Calculated properties

With PBEsol on rescaled r2SCAN geometries, we obtain for interstitial B (Bᵢ) in AlOs in Pm3̄m (P_B₂H₆ = P_H₂ = 1 bar, solid solution only, compounds not considered) (remark: not checked against measurements; beyond the dilute limit, so only a formal value) a log10 of the equilibrium concentration of dissolved B in atoms per host atom at 800 °C of 0.8. Calculations on interstitial B (Bᵢ) in copper in Fm3̄m (P_B₂H₆ = P_H₂ = 1 bar, solid solution only, compounds not considered) with RPBE on rescaled r2SCAN geometries (remark: the same calculation in r2SCAN missed its lab check on heats of solution) yield a log10 of the equilibrium concentration of dissolved B in atoms per host atom at 100 °C of -16.2, a log10 of the equilibrium concentration of dissolved B in atoms per host atom at 400 °C of -6.7 and a log10 of the equilibrium concentration of dissolved B in atoms per host atom at 800 °C of -2.2. Calculations on interstitial B (Bᵢ) in titanium monosilicide in Pnma (P_B₂H₆ = P_H₂ = 1 bar, solid solution only, compounds not considered) with r2SCAN+rVV10 on rescaled r2SCAN geometries (remark: not checked against measurements; beyond the dilute limit, so only a formal value) yield a log10 of the equilibrium concentration of dissolved B in atoms per host atom at 800 °C of -0.9. Calculations on interstitial B (Bᵢ) in trinickel aluminide in Pm3̄m (P_B₂H₆ = P_H₂ = 1 bar, solid solution only, compounds not considered) with PBEsol on rescaled r2SCAN geometries (remark: not checked against measurements; run without spin, though r2SCAN would give the crystal moments; beyond the dilute limit, so only a formal value) yield a log10 of the equilibrium concentration of dissolved B in atoms per host atom at 100 °C of 19.5, a log10 of the equilibrium concentration of dissolved B in atoms per host atom at 400 °C of 12.7 and a log10 of the equilibrium concentration of dissolved B in atoms per host atom at 800 °C of 9.7. Calculations on the bound vacancy–boron pair in aluminium in Fm3̄m (equilibrated vacancies, P_B₂H₆ = P_H₂ = 1 bar, provided no compound phase forms) with r²SCAN (remark: not checked against measurements) yield a log10 of the equilibrium concentration of dissolved B in atoms per host atom at 100 °C of -21.5, a log10 of the equilibrium concentration of dissolved B in atoms per host atom at 400 °C of -9.1 and a log10 of the equilibrium concentration of dissolved B in atoms per host atom at 800 °C of -3.3. Calculations on interstitial B (Bᵢ) in titanium(III) nitride in Fm3̄m (P_B₂H₆ = P_H₂ = 1 bar, solid solution only, compounds not considered) with r2SCAN+rVV10 on rescaled r2SCAN geometries (remark: not checked against measurements) yield a log10 of the equilibrium concentration of dissolved B in atoms per host atom at 100 °C of -65.6, a log10 of the equilibrium concentration of dissolved B in atoms per host atom at 400 °C of -33.9 and a log10 of the equilibrium concentration of dissolved B in atoms per host atom at 800 °C of -19.1.